Computed values

r²SCAN+rVV10 gives a free-standing (111) film of 5 cation layers cut from non-polar orthorhombic (Pbcn) ZrO2 (indexed on a 5.0 × 5.6 × 5.2 Å cell, with 2 × (O replaced by NH) on each face per 48 Å² cell) (remark: not checked against measurements; the Pbcn crystal isn't quite a minimum; it may have no barrier to the lower form; only metastable) a mean bond length of N bound to 4 cations (at the surface) of 2.14 Å, a mean Bader charge of N bound to 4 cations (at the surface) of -1.70 e, a mean bond length of NH2 bound to 1 cation (at the surface) of 2.05 Å, a mean Bader charge of NH2 bound to 1 cation (at the surface) of -0.58 e, a mean bond length of O bound to 2 cations (at the surface) of 2.02 Å and a mean Bader charge of O bound to 2 cations (at the surface) of -1.30 e.